First-principles data

When potassium tetrachloroplumbate(II) (C2/m) (-0.8% (001) biaxial strain) is calculated with PBEsol, the cell volume per atom is 30.2 A^3/atom.